Formula; Space group; Case; Method; Result; measured
alpha-B₆O; -; -; r2SCAN; "D_calc 2.62 g/cm^3; energy relative to the most stable decomposition products -41 meV per atom; cohesive energy Ec 6.47 eV per atom"; density 2.64 g/cm³ (B4C type, powder)
YIr₂B₂; Fddd, No. 70; nonmagnetic calculation; r2SCAN; "D_calc 11.29 g/cm^3; cohesive energy Ec 6.99 eV per atom; density of states at the Fermi energy 0.42 per eV per atom"; -
Gd₃FeO₆; Cmc2₁, No. 36; -; PBE; "D_calc 7.34 g/cm^3; energy relative to the most stable decomposition products -12 meV per atom; cohesive energy Ec 6.40 eV per atom"; -
Sr₂SiO₄; I4/mmm, No. 139; -; r²SCAN+rVV10; "D_calc 5.34 g/cm^3; energy relative to the most stable decomposition products 210 meV per atom; cohesive energy Ec 6.02 eV per atom"; Sr2SiO4 (phase not stated): density 4.5 g/cm³
Cs2NaTlH6; Fm-3m; -; r2SCAN; "D_calc 4.68 g/cm^3; energy relative to the most stable decomposition products 116 meV per atom; cohesive energy Ec 1.90 eV per atom"; -
FeTiO₃(OH); Pc, No. 7; -; r²SCAN+U; "D_calc 4.34 g/cm^3; energy relative to the most stable decomposition products 35 meV per atom"; -
K₂Pb(SO₄)₂; R3̄m, No. 166; -; r2SCAN; "D_calc 4.37 g/cm^3; energy relative to the most stable decomposition products -19 meV per atom; cohesive energy Ec 4.40 eV per atom"; density 4.352 g/cm³ (trigonal, calculated from lattice parameters, X-ray)
Co₂Ge₃S₃; R3̄, No. 148; -; PBE; "D_calc 5.42 g/cm^3; energy relative to the most stable decomposition products 76 meV per atom; cohesive energy Ec 4.16 eV per atom; density of states at the Fermi energy 0.112 per eV per atom"; CoGe1.5S1.5 (alloy, skutterudite-type, ordered anions, R3): density 5.57 g/cm³ (298 K, X-ray density)
CaAu₃Ge₂; Imma, No. 74; -; r2SCAN; "D_calc 10.51 g/cm^3; energy relative to the most stable decomposition products 196 meV per atom; cohesive energy Ec 3.59 eV per atom; density of states at the Fermi energy 0.40 per eV per atom"; -
Ba₃Hf₂Ta₂O₁₂; P4̄m2, No. 115; -; r2SCAN; "D_calc 8.02 g/cm^3; energy relative to the most stable decomposition products 16 meV per atom; cohesive energy Ec 7.09 eV per atom"; -
MnNb₂O₇; C2/c, No. 15; -; r2SCAN; "D_calc 5.32 g/cm^3; energy relative to the most stable decomposition products 50 meV per atom; cohesive energy Ec 6.17 eV per atom"; -
KSrCoF₆; P1̄, No. 2; -; r²SCAN+U; "D_calc 4.18 g/cm^3; energy relative to the most stable decomposition products 35 meV per atom"; -
Tm₃SiN; Cmcm, No. 63; -; r2SCAN; "D_calc 9.35 g/cm^3; energy relative to the most stable decomposition products 106 meV per atom; density of states at the Fermi energy 0.57 per eV per atom"; -
ThIrAs; P2₁3, No. 198; -; r2SCAN; "D_calc 11.88 g/cm^3; cohesive energy Ec 6.34 eV per atom; density of states at the Fermi energy 0.01 per eV per atom"; -
Sr2BeN2; I4/mmm; -; r2SCAN; "D_calc 4.09 g/cm^3; energy relative to the most stable decomposition products -32 meV per atom; cohesive energy Ec 4.38 eV per atom"; -
Nb₅ReRu₄; R3̄m, No. 166; -; PBE; "D_calc 10.87 g/cm^3; energy relative to the most stable decomposition products 4 meV per atom; cohesive energy Ec 7.19 eV per atom; density of states at the Fermi energy 0.97 per eV per atom"; -
Sc₃Ge; Pm3̄m, No. 221; -; PBE; "D_calc 4.15 g/cm^3; energy relative to the most stable decomposition products 160 meV per atom; cohesive energy Ec 4.43 eV per atom; density of states at the Fermi energy 1.15 per eV per atom"; -
CaNiC₂; P1, No. 1; -; PBE; "D_calc 4.01 g/cm^3; energy relative to the most stable decomposition products 4 meV per atom; cohesive energy Ec 5.78 eV per atom"; -
MgVO₃; R3̄, No. 148; -; r2SCAN; "D_calc 4.10 g/cm^3; energy relative to the most stable decomposition products 24 meV per atom; cohesive energy Ec 5.77 eV per atom"; -
LiFeAs; P4/nmm, No. 129; -; r2SCAN; "D_calc 4.84 g/cm^3; energy relative to the most stable decomposition products -79 meV per atom; cohesive energy Ec 3.53 eV per atom; density of states at the Fermi energy 0.08 per eV per atom"; -
Fe₂SiSe₄; Pnma, No. 62; -; r2SCAN; "D_calc 5.08 g/cm^3; energy relative to the most stable decomposition products 75 meV per atom; cohesive energy Ec 3.83 eV per atom"; -
ThUC₄; P4/mmm, No. 123; -; r2SCAN; "D_calc 9.87 g/cm^3; energy relative to the most stable decomposition products 75 meV per atom; cohesive energy Ec 7.23 eV per atom; density of states at the Fermi energy 0.66 per eV per atom"; -
CsIr₂BiSb; I4mm, No. 107; -; r2SCAN; "D_calc 9.81 g/cm^3; cohesive energy Ec 4.20 eV per atom; density of states at the Fermi energy 0.31 per eV per atom"; -
Nb5Rh3; P-4m2; -; PBE; "D_calc 9.65 g/cm^3; energy relative to the most stable decomposition products 37 meV per atom; cohesive energy Ec 6.83 eV per atom; density of states at the Fermi energy 1.19 per eV per atom"; -
KBiIn₂O₆; C2/m, No. 12; -; r2SCAN; "D_calc 5.28 g/cm^3; energy relative to the most stable decomposition products 56 meV per atom; cohesive energy Ec 4.01 eV per atom"; -
YFe₃Co₂; P6/mmm, No. 191; -; PBE; "D_calc 7.19 g/cm^3; energy relative to the most stable decomposition products 10 meV per atom; cohesive energy Ec 4.92 eV per atom; density of states at the Fermi energy 0.98 per eV per atom"; -
Ca5Ni2B3N5; P4mm; -; PBE; "D_calc 3.50 g/cm^3; energy relative to the most stable decomposition products 26 meV per atom; cohesive energy Ec 5.22 eV per atom; density of states at the Fermi energy 0.14 per eV per atom"; -
LiTcAs; P4/nmm; -; r2SCAN; "D_calc 5.97 g/cm^3; energy relative to the most stable decomposition products 135 meV per atom; cohesive energy Ec 3.92 eV per atom; density of states at the Fermi energy 0.36 per eV per atom"; -
KTlVO4; P-3m1; no spin; r²SCAN+U; D_calc 5.24 g/cm^3; -
Si₃B₂N₆; P31m, No. 157; -; PBE; "D_calc 3.20 g/cm^3; energy relative to the most stable decomposition products 289 meV per atom; cohesive energy Ec 6.10 eV per atom"; -
KBeVO₄; I4̄, No. 82; -; r2SCAN; "D_calc 2.58 g/cm^3; energy relative to the most stable decomposition products -8 meV per atom; cohesive energy Ec 5.63 eV per atom"; -
CsFe(CN)3; R3m; -; r2SCAN; "D_calc 3.55 g/cm^3; energy relative to the most stable decomposition products -2 meV per atom; cohesive energy Ec 5.54 eV per atom"; -